{"formula": "InGaZnO4 in a low-density amorphous state at 5.24 g/cm³", "case": "Zn atom (bonded to 3 O; to 4 O without the defect; 2.53 Å from the defect) at an O vacancy (charge +2; the missing O was bonded to 1 In and 3 Zn; nearest metals In at 2.2 Å, Zn at 2.3 Å, Zn at 2.4 Å, Zn at 2.5 Å and Ga at 3.6 Å)", "xc": "DFT (r2SCAN)", "remark": "not checked against measurements; a learned potential made the glass; includes a lasting rearrangement of the glass; without the cell's charged background, about 0.2 eV higher per unit of positive charge; with the core hole its sign may differ", "initial-state Zn 1s core-level binding energy shift relative to the Zn average in the defect-free film [eV]": 0.44, "initial-state contribution to the Zn 1s binding energy shift, referenced to the same atom with no defect present [eV]": 0.82}